DFT (PBEsol) gives LiZrIn6 (space group P4/mmm) a K_0 of 61 GPa. SevenNet-l3i5 (machine-learned potential) predicts that RhCu (space group Amm2) has a K_0 of 187 GPa.